Calculated properties

compound & symmetry & system & method & remark & smallest-magnitude principal value of the ⁸⁹Y hyperfine tensor [MHz] & yttrium-89 principal hyperfine coupling of intermediate magnitude [MHz] & ⁸⁹Y principal hyperfine coupling constant (largest in magnitude) [MHz] \\
\hline
cubic Y2O3 & Ia-3 & F on O's site next to F on O's site, charge -1, spin 1/2, about C1 symmetry, nucleus: Y with 6 O at 2.25 to 2.37 Å, 3.65 Å from the atom with the most spin & HSE06 & hardly checked against measurements for such a metal; the orbital term is left out, and may be large; the isotropic part lacks core polarization & -15.0 & -15.9 & -24.6 \\
HfSiO4 & I41/amd & F on O's site next to Y on Hf's site, charge +1, spin 1/2, about Cs symmetry, nucleus: Y with 7 O at 2.16 to 2.45 Å and 1 F at 2.30 Å, part of the defect, 2.45 Å from the atom with the most spin & HSE06 & the isotropic part lacks core polarization & 2.95 & 2.97 & 3.17 \\